DFT results

Task: estimate the DFT (PBEsol) result for V$_2$MoZrN$_4$ [No. 187].
Answer: density of electronic states g(E) within roughly 0.2 eV on either side of the Fermi level 0.595 states/eV per atom, G$_{Hill}$ 179.5 GPa, Hill-averaged Young's modulus 452.5 GPa, elastic tensor component C$_{11}$ 507.6 GPa, elastic tensor component C$_{12}$ 194.1 GPa and elastic tensor component C$_{13}$ 203.8 GPa